DFT results

With LAK on r2SCAN geometries, we obtain for a Ga atom (bonded to 5 O; 3.80 Å from the defect) at an O vacancy (charge +2; the missing O was bonded to 1 In and 2 Ga; nearest metals Ga at 2.1 Å, In at 2.2 Å, Ga at 2.4 Å, Zn at 3.0 Å and Ga at 3.0 Å) in melt-quenched amorphous InGaZnO4 (quench rate 270 K/ps) (remark: such values missed their lab check; a learned potential made the glass; includes a lasting rearrangement of the glass) a quadrupole interaction constant C_Q of the ⁷¹Ga nucleus of -19.6 MHz. With r²SCAN, we obtain for the vacancy-carbon pair (Va_O–C_Si) in alpha-quartz silica in P3_221 (in the q = -2 charge state) a Bader charge of one O atom 1.4 Å from the defect center of -1.38 e, a Bader charge of one O atom 1.8 Å from the defect center of -1.45 e, a Bader charge of one Si atom 1.8 Å from the defect center of 2.94 e, a Bader charge of one O atom 2.6 Å from the defect center of -1.54 e, a Bader charge of one O atom 2.8 Å from the defect center of -1.63 e and a Bader charge of one Si atom 2.9 Å from the defect center of 3.21 e. With GGA-PBEsol, we obtain for the band of the Ge-Si stretch of SiH2 bonded to C and Ge (one mode per cell) at the reacting site after the step SiH3CH3(g) → SiH2CH3* + H* (at two bonded surface atoms (bare Ge and bare Ge)) on otherwise H-covered Ge(110) (1.4 nm² cell) (remark: the product may have lower forms) a mean bond distance of the stretching bonds of 2.397 Å. Calculations on Ta migration by the vacancy mechanism in TiAl3 in I4/mmm (on Al's site, paired with a vacancy of Al) with PBEsol on r2SCAN geometries (remark: the same calculation in r2SCAN missed its lab check; a lower, disordered structure isn't counted; an upper bound) yield a diffusion activation energy at constant vacancy concentration of 0.97 eV. Calculations on amorphous indium zinc oxide (1:2 In:Zn) with one O replaced by N (on the site of a host O formerly bound to In (2.11 Å), In (2.13 Å), In (2.26 Å) and In (2.32 Å)) with HSE06 (remark: a learned potential made the glass; not checked against measurements, and a related check on crystals missed; the RPA puts such levels lower in energy; one site in one model; includes a lasting rearrangement of the glass) yield a (-/+) defect level below the bottom of the conduction band of 0.60 eV. Calculations on C on O's site next to F on O's site in monoclinic HfO2 in P21/c (charge +2, spin 1/2, on the O site with 3 Hf at a mean 2.08 Å and the O site with 3 Hf at a mean 2.08 Å, about C1 symmetry, nucleus: O with 4 Hf at 2.09 to 2.23 Å, 2.68 Å from the atom with the most spin) with r2SCAN on HSE06 geometries yield an oxygen-17 quadrupole coupling constant (QCC) of -0.90 MHz and a ∫(ρ↑ − ρ↓) dV over the atom's Voronoi cell of 0.015 electrons. With transition-state theory on optB88-vdW//r2SCAN+rVV10, we obtain for acetic acid adsorbed on amorphous MoO3 surface bearing 4.1 OH groups per square nanometer, a model of the native oxide on Mo metal (1.46 nm² of surface per supercell) (remark: not checked against measurements; one patch of a glass that a learned potential made) an activation energy for molecular desorption from the Arrhenius equation at 250 °C of 1.05 eV, a log10 of the molecular desorption rate constant in s⁻¹ at 150 °C of 5.0, a log10 of the molecular desorption rate constant in s⁻¹ at 250 °C of 7.4, a log10 of the molecular desorption rate constant in s⁻¹ at 350 °C of 9.0 and a log10 of the molecular desorption rate constant in s⁻¹ at 450 °C of 10.2. Calculations on the reaction [C2H5O]* + MoO2Cl2 → Cl* + [C2H5O]MoO2Cl at a full inhibitor layer of ethanol (bound by EtOH + OH* → C2H5O* + H2O; 4.7 per nm²), less one molecule per cell, on OH-terminated amorphous Ta2O5 (4.7 OH nm⁻²) (1.27 nm² of surface per supercell) with r2SCAN+rVV10 (remark: not checked against measurements; in the adsorbed product the ligand only bridges to the surface; one patch of a glass that a learned potential made; the slab has a lower form) yield a ΔEr for forming the adsorbed products from the non-interacting reactants of -0.81 eV.